DFT results

Task: estimate the hybrid DFT (HSE06) result for neutral interstitial C (Cᵢ) in Y₃Au₂Ag₃ (space group P31m, #157) (24 atoms/cell).
Answer: electronic density of states near the Fermi level (within about 0.4 eV) 0.448 states/eV per atom